Calculated properties

elementary step HCN* → CH* + N* on CN-covered Rh(111) with 2.0 preadsorbed CN per nm², in-plane cell area 1.01 nm² by rev-vdW-DF2 -> carbon-nitrogen distance in the activated complex (bond being broken) 1.80 angstrom, imaginary frequency of the transition state (magnitude, rigid slab) 385 1/cm, net adsorbate charge at the transition state from Bader analysis -0.73 e, ZPE correction to E_a,fwd -0.05 eV
scission of surface-bound CNH into surface-bound NH and a carbon adatom on the Si termination of TaSi2(10-12) by rev-vdW-DF2 (remark: the barrier may be far too high, as the path may not begin at the reactant's lowest pose) -> carbon-nitrogen distance in the activated complex (bond being broken) 2.02 angstrom, imaginary frequency of the transition state (magnitude, rigid slab) 355 1/cm, net adsorbate charge at the transition state from Bader analysis -2.50 e, ZPE correction to E_a,fwd -0.10 eV
HCN(ads) → CH(ads) + N(ads) on Ru(0001) at a N precoverage of 5.9 nm⁻², in-plane cell area 1.02 nm² by rev-vdW-DF2 (remark: the barrier may be too high, as the path starts above the reactants' lowest state) -> carbon-nitrogen distance in the activated complex (bond being broken) 1.87 angstrom, imaginary frequency of the transition state (magnitude, rigid slab) 434 1/cm, net adsorbate charge at the transition state from Bader analysis -0.94 e, ZPE correction to E_a,fwd -0.05 eV
bond scission of adsorbed CHNH that gives CH* and NH* on the Si-terminated (110) surface of Mo5Si3 by rev-vdW-DF2 -> carbon-nitrogen distance in the activated complex (bond being broken) 1.74 angstrom, imaginary frequency of the transition state (magnitude, rigid slab) 493 1/cm, net adsorbate charge at the transition state from Bader analysis -1.50 e, ZPE correction to E_a,fwd -0.11 eV
CH3N* dissociation to CH3* + N* on the Al3Sc(111) surface exposing both Al and Sc by rev-vdW-DF2 -> carbon-nitrogen distance in the activated complex (bond being broken) 2.34 angstrom, imaginary frequency of the transition state (magnitude, rigid slab) 368 1/cm, net adsorbate charge at the transition state from Bader analysis -2.08 e, ZPE correction to E_a,fwd -0.13 eV
bond scission of adsorbed CHNH that gives CH* and NH* on the Al-terminated (100) surface of RuAl by rev-vdW-DF2 -> carbon-nitrogen distance in the activated complex (bond being broken) 2.27 angstrom, imaginary frequency of the transition state (magnitude, rigid slab) 350 1/cm, net adsorbate charge at the transition state from Bader analysis -2.65 e, ZPE correction to E_a,fwd -0.14 eV
surface reaction CNH_ads → NH_ads + C_ads over Mo(321) by rev-vdW-DF2 -> carbon-nitrogen distance in the activated complex (bond being broken) 1.99 angstrom, imaginary frequency of the transition state (magnitude, rigid slab) 342 1/cm, net adsorbate charge at the transition state from Bader analysis -1.70 e, ZPE correction to E_a,fwd -0.05 eV
dissociation of CNH* into NH* and C* on Si-terminated RhSi(011) (MnP structure, lattice parameters b < a < c) by rev-vdW-DF2 (remark: the barrier may be too low, as DFT didn't follow the whole path) -> carbon-nitrogen distance in the activated complex (bond being broken) 2.34 angstrom, imaginary frequency of the transition state (magnitude, rigid slab) 194 1/cm, net adsorbate charge at the transition state from Bader analysis -1.25 e, ZPE correction to E_a,fwd -0.09 eV
CH2N(CH2)CH2C(CH2)O* fragmentation step giving CH2C(CH2)O* + CH2NCH2* on an Cu(111) slab by rev-vdW-DF2 -> carbon-nitrogen distance in the activated complex (bond being broken) 2.20 angstrom, imaginary frequency of the transition state (magnitude, rigid slab) 285 1/cm, net adsorbate charge at the transition state from Bader analysis -0.93 e, ZPE correction to E_a,fwd -0.13 eV
(CH3)3CNH2* dissociation into CH3C(CH3)CH3* and NH2* on the N/Ti-terminated TiN(100) surface by rev-vdW-DF2 -> carbon-nitrogen distance in the activated complex (bond being broken) 2.49 angstrom, imaginary frequency of the transition state (magnitude, rigid slab) 219 1/cm, net adsorbate charge at the transition state from Bader analysis -0.45 e, ZPE correction to E_a,fwd -0.22 eV
bond scission in CH3N* yielding CH3* + N* on hexagonal MoSi2(10-11) terminated by Si atoms by rev-vdW-DF2 -> carbon-nitrogen distance in the activated complex (bond being broken) 2.14 angstrom, imaginary frequency of the transition state (magnitude, rigid slab) 452 1/cm, net adsorbate charge at the transition state from Bader analysis -1.74 e, ZPE correction to E_a,fwd -0.12 eV
the reaction CHNH* → CH* + NH* on Ni-terminated δ-Ni2Si(100) (axes b < a < c) by rev-vdW-DF2 -> carbon-nitrogen distance in the activated complex (bond being broken) 2.07 angstrom, imaginary frequency of the transition state (magnitude, rigid slab) 356 1/cm, net adsorbate charge at the transition state from Bader analysis -1.67 e, ZPE correction to E_a,fwd -0.12 eV
surface reaction HCN* → CH* + N* on the Si-terminated IrSi(011) surface (axes b < a < c) by rev-vdW-DF2 (remark: a much lower path may exist) -> carbon-nitrogen distance in the activated complex (bond being broken) 1.93 angstrom, imaginary frequency of the transition state (magnitude, rigid slab) 453 1/cm, net adsorbate charge at the transition state from Bader analysis -1.95 e, ZPE correction to E_a,fwd -0.06 eV
cleavage of nitrogen from surface-bound CH3N, with CH3 and N both staying adsorbed, on NiSi2(111) terminated by silicon by rev-vdW-DF2 -> carbon-nitrogen distance in the activated complex (bond being broken) 2.20 angstrom, imaginary frequency of the transition state (magnitude, rigid slab) 498 1/cm, net adsorbate charge at the transition state from Bader analysis -1.51 e, ZPE correction to E_a,fwd -0.12 eV
elementary step CN* → C* + N* on RhAl(110) (Al/Rh-terminated) by rev-vdW-DF2 -> carbon-nitrogen distance in the activated complex (bond being broken) 2.05 angstrom, imaginary frequency of the transition state (magnitude, rigid slab) 378 1/cm, net adsorbate charge at the transition state from Bader analysis -1.96 e, ZPE correction to E_a,fwd -0.06 eV
CHNH* dissociation into CH* and NH* on the Hf/N-terminated HfN(100) surface by rev-vdW-DF2 (remark: the program warned about an electronic state; a much lower path may exist) -> carbon-nitrogen distance in the activated complex (bond being broken) 2.12 angstrom, imaginary frequency of the transition state (magnitude, rigid slab) 325 1/cm, net adsorbate charge at the transition state from Bader analysis -0.97 e, ZPE correction to E_a,fwd -0.07 eV
bond scission of adsorbed CH3NCH that gives CH3N* and CH* on the Si-terminated (110) surface of Mo3Si by rev-vdW-DF2 -> carbon-nitrogen distance in the activated complex (bond being broken) 2.01 angstrom, imaginary frequency of the transition state (magnitude, rigid slab) 452 1/cm, net adsorbate charge at the transition state from Bader analysis -1.85 e, ZPE correction to E_a,fwd -0.08 eV
CH3CH(CH3)NCCH2* dissociation into CH3CH(CH3)N* and CH2C* on the Al/Ni-terminated NiAl(110) surface by rev-vdW-DF2 -> carbon-nitrogen distance in the activated complex (bond being broken) 1.92 angstrom, imaginary frequency of the transition state (magnitude, rigid slab) 450 1/cm, net adsorbate charge at the transition state from Bader analysis -1.77 e, ZPE correction to E_a,fwd -0.07 eV
bond scission in CNH2* to give NH2* and C* on the C49-TiSi2(021) slab terminated by Si atoms (bulk cell with a < c < b) by rev-vdW-DF2 -> carbon-nitrogen distance in the activated complex (bond being broken) 1.99 angstrom, imaginary frequency of the transition state (magnitude, rigid slab) 358 1/cm, net adsorbate charge at the transition state from Bader analysis -2.30 e, ZPE correction to E_a,fwd -0.07 eV
bond scission of adsorbed CH3NH2 that gives CH3* and NH2* on the Al-terminated (110) surface of Al3Ta by rev-vdW-DF2 -> carbon-nitrogen distance in the activated complex (bond being broken) 2.30 angstrom, imaginary frequency of the transition state (magnitude, rigid slab) 556 1/cm, net adsorbate charge at the transition state from Bader analysis -0.62 e, ZPE correction to E_a,fwd -0.21 eV
CH2NCH2* dissociation to CH2N* + CH2* on Si-terminated WSi2(112) (tetragonal phase) by rev-vdW-DF2 (remark: the surface itself rearranges) -> carbon-nitrogen distance in the activated complex (bond being broken) 2.29 angstrom, imaginary frequency of the transition state (magnitude, rigid slab) 312 1/cm, net adsorbate charge at the transition state from Bader analysis -2.37 e, ZPE correction to E_a,fwd -0.10 eV
the reaction CHNH* → CH* + NH* on Co/Si-terminated CoSi2(110) by rev-vdW-DF2 -> carbon-nitrogen distance in the activated complex (bond being broken) 2.05 angstrom, imaginary frequency of the transition state (magnitude, rigid slab) 353 1/cm, net adsorbate charge at the transition state from Bader analysis -2.00 e, ZPE correction to E_a,fwd -0.09 eV
CH3NCH* dissociation into CH3N* and CH* on the Al-terminated θ-CuAl2(001) surface by rev-vdW-DF2 -> carbon-nitrogen distance in the activated complex (bond being broken) 2.13 angstrom, imaginary frequency of the transition state (magnitude, rigid slab) 403 1/cm, net adsorbate charge at the transition state from Bader analysis -2.70 e, ZPE correction to E_a,fwd -0.08 eV
CH3NH2* dissociation into CH3* and NH2* on the Al/Co-terminated CoAl(110) surface by rev-vdW-DF2 -> carbon-nitrogen distance in the activated complex (bond being broken) 1.90 angstrom, imaginary frequency of the transition state (magnitude, rigid slab) 607 1/cm, net adsorbate charge at the transition state from Bader analysis -0.14 e, ZPE correction to E_a,fwd -0.13 eV